Calculated properties

Crystal & Case & Functional & Remark & Result \\
\hline
N$_{2}$H$_{4}$* dissociation to NH$_{2}$NH* + H* on Cl/Mo(321) with 7.2 Cl atoms/nm² & slab area 1.11 × 10⁻¹⁴ cm² per cell & rev-vdW-DF2 & not checked against measurements & reaction energy with each species adsorbed separately -0.56 eV \\
dissociation of adsorbed CH2CH(CH2)NH into CH2CH(CH2)N* and H* on Al-terminated NiAl(100) & - & optB88-vdW//rev-vdW-DF2 & not checked against measurements & reaction energy with each species adsorbed separately 0.21 eV \\
Si2N2O in the amorphous state & reaction Si-N + CH3OH → Si-OCH3 + H-N of one molecule with one Si-N bond, at one 1.75 Å bond picked as typical, with the attacked Si bonded to 1 O and 3 N, and the leaving N to 3 Si at angles of 87° and 134° to the bond & rev-vdW-DF2 on r2SCAN+rVV10 geometries & the same calculation in r2SCAN+rVV10 missed its lab check on reaction energies; a learned potential made the glass; other bonds change too; the attacked bond doesn't fully break & reaction energy relative to the gas-phase molecule and the pristine glass (negative = exothermic) 1.78 eV \\
Hf(NH3)F* dissociation into HfF* and NH3* on the Hf/N-terminated HfN(100) surface & - & rev-vdW-DF2 & this method puts whole depositions too far uphill & reaction energy with each species adsorbed separately 0.11 eV \\
amorphous SiO2 surface with an OH density of 4.1 nm⁻² & etch step (*O)2Si(OH)2 + H2O(g) → (*O)Si(OH)3 + *OH (H2O breaking the Si-O back bond), at a site where one Si atom starts bonded to O at 1.60, O at 1.63, O at 1.64, O at 1.64 Å, 1.45 nm² cell & rev-vdW-DF2//r2SCAN+rVV10 & not checked against measurements; one patch of a glass that a learned potential made; one site of one small amorphous model; the surface is metastable, as it has a lower form & energy of the product relative to the separated reactants -0.26 eV; product energy relative to the isolated reactants, at the most favourable site found -0.49 eV \\
the reaction H2O2* → 2 OH* on Rh(111) precovered with 1.9 (Cp) per nm² & 1.57 nm² cell & optB88-vdW//rev-vdW-DF2 & not checked against measurements & reaction energy with each species adsorbed separately -2.78 eV \\
TiO2 in the amorphous state & reaction Ti-O + H2S → Ti-SH + H-O of one molecule with one Ti-O bond, at one 1.96 Å bond picked as typical, with the attacked Ti bonded to 6 O, and the leaving O to 3 Ti at angles of 99° and 102° to the bond & rev-vdW-DF2 on r2SCAN+rVV10 geometries & the same calculation in r2SCAN+rVV10 missed its lab check on reaction energies; a learned potential made the glass; other bonds change too; the search is unsure in glasses with a metal; the attacked bond doesn't fully break & reaction energy relative to the gas-phase molecule and the pristine glass (negative = exothermic) 2.41 eV \\
HfSiO4 in the amorphous state & reaction Si-O + NH3 → Si-NH2 + H-O of one molecule with one Si-O bond, at one 1.6 Å bond picked for a low transition state, with the attacked Si bonded to 4 O, and the leaving O to 2 Si at an angle of 130° to the bond & r2SCAN on r2SCAN+rVV10 geometries & the same calculation in r2SCAN+rVV10 missed its lab check on reaction energies; a learned potential made the glass; the search is unsure in glasses with a metal; the attacked bond doesn't fully break & reaction energy relative to the gas-phase molecule and the pristine glass (negative = exothermic) -0.17 eV \\
hydrogenated amorphous silicon carbonitride (SiCN:H) with 21% H (modelled as Si46N32C26H28) & reaction Si-H + HCl → Si-Cl + H2 of one molecule with one Si-H bond, at one 1.49 Å bond picked as typical, with the attacked Si bonded to 1 H, 1 N and 2 C, and the leaving H to 1 Si & rev-vdW-DF2 on r2SCAN+rVV10 geometries & the same calculation in r2SCAN+rVV10 missed its lab check on reaction energies; the glass is a bond-switching model; other bonds change too; this glass's gap and easiest reactions may be those of defects & overall reaction energy from the separated molecule and glass to the reacted glass and gaseous by-product (negative if exothermic) -1.05 eV \\
carbon-doped oxide (SiCOH) with one CH3 per Si (amorphous Si22C22O33H66 model) & reaction Si-CH3 + H2S → Si-SH + CH4 of one molecule with one Si-CH3 bond, at one 1.85 Å bond picked for a low transition state, with the attacked Si bonded to 2 O and 2 C, and the leaving C to 3 H and 1 Si at angles of 111°, 111° and 113° to the bond & r2SCAN on r2SCAN+rVV10 geometries & the same calculation in r2SCAN+rVV10 missed its lab check on reaction energies; the glass is a bond-switching model & overall reaction energy from the separated molecule and glass to the reacted glass and gaseous by-product (negative if exothermic) -0.67 eV \\
elementary step H2(ads) + F(ads) → HF(ads) + H(ads) on Pt(111) & - & RPBE//rev-vdW-DF2 & not checked against measurements & reaction energy with each species adsorbed separately -1.39 eV \\
hydrogenated amorphous silicon carbide (SiC:H) with 42% H (modelled as Si40C44H60) & reaction Si-C + CH3OH → Si-OCH3 + H-C of one molecule with one Si-C bond, at one 1.86 Å bond picked as typical, with the attacked Si bonded to 1 H and 3 C, and the leaving C to 4 Si at angles of 95°, 104° and 109° to the bond & r2SCAN+rVV10 & this method missed its lab check on reaction energies; the glass is a bond-switching model & reaction energy relative to the gas-phase molecule and the pristine glass (negative = exothermic) 1.16 eV \\
dissociation of adsorbed AlI2 into AlI* and I* on Al-terminated Ni2Al3(10-11) & - & RPBE//rev-vdW-DF2 & this method puts whole depositions too far uphill & reaction energy with each species adsorbed separately -0.72 eV \\
amorphous La2Hf2O7 & reaction Hf-O + H2 → Hf-H + H-O of one molecule with one Hf-O bond, lowest found in a search over such bonds & r2SCAN on r2SCAN+rVV10 geometries & the same calculation in r2SCAN+rVV10 missed its lab check on reaction energies; a learned potential made the glass; the search is unsure in glasses with a metal; the energy may include a settling of the glass & reaction energy relative to the gas-phase molecule and the pristine glass (negative = exothermic) 0.12 eV \\
Na2Si2O5 in the amorphous state & reaction Na-O + HF → Na-F + H-O of one molecule with one Na-O bond, at one 2.23 Å bond picked as typical, with the attacked Na bonded to 5 O, and the leaving O to 1 Si and 3 Na at angles of 97°, 97° and 134° to the bond & r2SCAN+rVV10 & this method missed its lab check on reaction energies; a learned potential made the glass; other bonds change too; the search is unsure in glasses with a metal; the molecule falls apart with no barrier; the attacked bond doesn't fully break & reaction energy relative to the gas-phase molecule and the pristine glass (negative = exothermic) -1.01 eV \\
the reaction Ta((CH3)3CN)(N(CH3)2)3* → Ta(CH3C(CH2)(CH3)N)(N(CH3)2)3* + H* on N-terminated ε-TaN(10-11) & - & RPBE//rev-vdW-DF2 & this method puts whole depositions too far uphill & reaction energy with each species adsorbed separately -0.53 eV \\